Q: What does r2SCAN give for TaV2Al in P4/mmm?
A: The average Bader volume of Ta is 19.7 Å3, the average Bader volume of V is 13.6 Å3 and the average Bader volume of Al is 14.9 Å3.

Q: What does r2SCAN give for orthorhombic Nb3CSb in Cmcm?
A: The average Bader volume of Nb is 15.0 Å3, the average Bader volume of C is 11.6 Å3 and the average Bader volume of Sb is 25.3 Å3.

Q: What does r2SCAN give for hexagonal Y3Rh2PdIn3 in P-62m?
A: The atomic volume is 21.3 Å³/atom.

Q: What does r2SCAN give for LaMg4Ir2 in P42/mnm?
A: The intensity reflection coefficient at 450 nm is 55 %, the intensity reflection coefficient at 550 nm is 57 %, the intensity reflection coefficient at 633 nm is 59 % and the intensity reflection coefficient at 650 nm is 60 %.

Q: What does r2SCAN give for cubic MgTiRhAl in F-43m?
A: The single-crystal elastic constant C11 is 186 GPa, the single-crystal elastic constant C12 is 118 GPa and the single-crystal elastic constant C44 is 105 GPa.

Q: What does r2SCAN give for monoclinic Ca2Y3S6 in C2/m?
A: The single-crystal elastic constant C46 is 12.5 GPa.

Q: What does r2SCAN+rVV10 give for tetragonal Ca2La4As3N2 in I4/mmm?
A: The atomic volume is 25.7 Å³/atom.

Q: What does r2SCAN give for tetragonal Ni4CuAl3 in P4/mmm?
A: The plasma frequency ω_p is 5.68 eV, the RMS Fermi velocity is 5.57 ×10⁵ m/s, the ρ_0λ product is 8.88 ×10⁻¹⁶ Ω m², the minimum unscreened plasma frequency is 5.36 eV, the maximum Drude plasma frequency is 5.83 eV and the ρλ product along the best axis is 8.33 ×10⁻¹⁶ Ω m².